First-principles data

Crystal	Space group	Functional	Remark	Result
CN₄Si₂	Aea2	GLLB-SC	-	mean electron mass 1.13 electron masses
Co₂Ni₃Pt₃	Pm	EAM (force field)	without LO-TO splitting	top optical phonon 263 cm⁻¹